Simulation summary

With HSE, we obtain for ordered Ba<sub>0.5</sub>Sr<sub>0.5</sub>Co<sub>2</sub>C<sub>2</sub> (#97) a ΔH<sub>f</sub> of 0.45 eV per atom. Calculations on Ba2LaO6Ru (R-3) (+3% uniaxial strain along [0001], other dimensions held) with r²SCAN (remark: doubtful: two programs disagree under PBEsol) yield an energy difference ΔE with respect to the unstrained lattice of 6.478 meV per atom. Calculations on SrAg2Al3 (P6/mmm) with PET-OMat-S (machine-learned potential) yield a ΔH<sub>f</sub> of -0.27 eV per atom. Calculations on CoPdNi (Imm2) with PBEsol+DMFT yield a largest screened d-shell local moment in the paramagnetic phase of 1.612 μB, a largest instantaneous d-shell magnetic moment of 1.877 μB and an effective mass enhancement of 4.319. With PET-OMAD-S (machine-learned potential), we obtain for GeGa2S4 (I-4m2) a wavenumber of the lowest-lying optical phonon at the Brillouin zone centre (negative if imaginary) of -137.2 cm^-1. With GGA-PBEsol, we obtain for PtCo<sub>2</sub>CuRuAl<sub>5</sub> (#8) (+1.5% uniaxial strain along [010]) a DOS within ~0.2 eV of E<sub>F</sub> of 0.614 states/eV per atom, an energy difference ΔE with respect to the unstrained lattice of 1.996 meV per atom and an applied uniaxial stress (σ > 0 for tension) of 3.144 GPa. With r²SCAN, we obtain for Zr<sub>2</sub>HfTaC<sub>2</sub>N<sub>2</sub> (#12) an average distance from the Zr site to its 6 nearest neighbors of 2.314 Å. With HSE, we obtain for Ta2Nb2Cr6CoNi (P2/m) a ΔH<sub>f</sub> of 0.57 eV per atom. In experiments on CdS (wurtzite, zincblende), the band gap is 2.42 eV (300 K, direct). Calculations on rock-salt cadmium(II) sulfide (#225) with r2SCAN0 yield a calculated E<sub>gap</sub> of 2.24 eV. Calculations on Ta3Pb3C4Ge2 (Pmm2) with PET-OMAD-S (machine-learned potential) yield a wavenumber of the lowest-lying optical phonon at the Brillouin zone centre (negative if imaginary) of -63.88 cm^-1. With r²SCAN, we obtain for ordered Ga<sub>2</sub>S<sub>0.5</sub>Se<sub>2.5</sub> (#12) (on the lattice of In4SSe5) a mean NN distance of 2.454 Å and an average distance from the Ga site to its 6 nearest neighbors of 2.714 Å. Calculations on Mn<sub>4</sub>GaGe<sub>3</sub> (#146) with r²SCAN yield a DOS within ~0.2 eV of E<sub>F</sub> of 0.394 states/eV per atom, a degree of spin polarisation around E<sub>F</sub> of -52.77 % and a maximum site-projected spin moment of 2.614 μB.